G₀W₀@r2SCAN predicts that Cs2BeO2 [P21/c] has a G0W0 onset of fast impact ionisation for electrons of 8.6 eV, a computed G0W0 quasiparticle gap used in the ionisation rate calculation of 5.04 eV and a G0W0 electron lifetime at 15 eV above the CBM of 2.47 fs.
G₀W₀@r2SCAN gives hexagonal MoTe2 a G0W0 onset of fast impact ionisation for electrons of 2.84 eV, a computed G0W0 quasiparticle gap used in the ionisation rate calculation of 1.06 eV, a G0W0 onset of fast hole-initiated impact ionisation of 2.9 eV and a G0W0 electron lifetime at 15 eV above the CBM of 0.50 fs. In the lab, it shows a band gap of 1.0 eV (2H, indirect, bulk).
G₀W₀@r2SCAN predicts that ScIn3O6 [R3] has a G0W0 onset of fast impact ionisation for electrons of 10.04 eV, a computed G0W0 quasiparticle gap used in the ionisation rate calculation of 4.08 eV, a G0W0 onset of fast hole-initiated impact ionisation of 11.5 eV and a G0W0 electron lifetime at 15 eV above the CBM of 1.69 fs.
G₀W₀@r2SCAN gives Ca3BN3 [P4/mmm] a G0W0 onset of fast impact ionisation for electrons of 6.49 eV, a computed G0W0 quasiparticle gap used in the ionisation rate calculation of 1.71 eV, a G0W0 onset of fast hole-initiated impact ionisation of 12.0 eV and a G0W0 electron lifetime at 15 eV above the CBM of 0.55 fs.
G₀W₀@r2SCAN predicts that GaAl2Te3 [C2/m] has a G0W0 onset of fast impact ionisation for electrons of 5.18 eV, a computed G0W0 quasiparticle gap used in the ionisation rate calculation of 2.42 eV, a G0W0 onset of fast hole-initiated impact ionisation of 5.0 eV and a G0W0 electron lifetime at 15 eV above the CBM of 0.48 fs.
G₀W₀@r2SCAN predicts that BaSi4O9 [P-6c2] has a G0W0 onset of fast impact ionisation for electrons of 14.57 eV, a computed G0W0 quasiparticle gap used in the ionisation rate calculation of 7.65 eV, a G0W0 onset of fast hole-initiated impact ionisation of 18.2 eV and a G0W0 electron lifetime at 15 eV above the CBM of 6.60 fs.
G₀W₀@r2SCAN predicts that BaBe3O4 [P-62c] has a G0W0 onset of fast impact ionisation for electrons of 11.63 eV, a computed G0W0 quasiparticle gap used in the ionisation rate calculation of 6.72 eV, a G0W0 onset of fast hole-initiated impact ionisation of 10.1 eV and a G0W0 electron lifetime at 15 eV above the CBM of 3.02 fs.
G₀W₀@r2SCAN predicts that 8H-SiC has a G0W0 onset of fast impact ionisation for electrons of 9.09 eV, a computed G0W0 quasiparticle gap used in the ionisation rate calculation of 3.02 eV, a G0W0 onset of fast hole-initiated impact ionisation of 6.8 eV and a G0W0 electron lifetime at 15 eV above the CBM of 1.21 fs. Measurements on it find a band gap of 2.86 eV (8H, indirect, exciton gap).